{"compound": "La-doped polar orthorhombic HfO2 (Pca2₁) with La on 12.5% of cation sites, compensating vacancies on 3.12% of O sites, and the dopants filling adjacent cation planes normal to b in turn", "system": "stress-free Hf28La4O62 supercell, uniform polarization switching with interchange of the polar and nonpolar layers", "method": "r²SCAN+rVV10", "remark": "this method missed its lab check; real films switch at far lower fields", "E_c (intrinsic, max. path slope, forward) [MV/cm]": 14.7, "intrinsic coercive field for backward switching, from the steepest slope of the energy path [MV/cm]": 10.0}
{"compound": "initially bare α-Al2O3(1-102), after replacing 6.6 O per nm² by 2 F each", "system": "1.22 nm² cell", "method": "r²SCAN+rVV10", "remark": "a rebuilt layer, which a real surface needn't reach; from a provisional projection", "initial mean ICOHP of intact Al–O backbonds, surface Al later bonded to 2 added F [eV]": -4.66, "mean ICOHP of remaining aluminum–oxygen back bonds after the modification at surface Al attached to 2 added F [eV]": -4.58}
{"compound": "grain-boundary diffusion of Hf along the Σ11 (113)[1-10] symmetric tilt boundary of fcc Rh", "method": "r2SCAN", "remark": "this method missed its lab check", "segregation energy, E_seg, with respect to the most stable bulk site in Rh (negative for attraction) [eV]": -0.22}
{"compound": "monoclinic HfO2", "space_group": "P21/c", "system": "Ti on Hf's site next to interstitial N, net spin 1 μB at charge -2 and 0 μB at charge -3, in a metastable form at charge -2", "method": "DD-r²SCAN", "remark": "one charge is never the lowest (negative U); the same atoms are lower as another defect; such values missed their lab check", "vertical photoluminescence energy for electron capture at charge -2 [eV]": 1.54, "vertical optical transition energy for electron ionization at q = -3 [eV]": 5.11}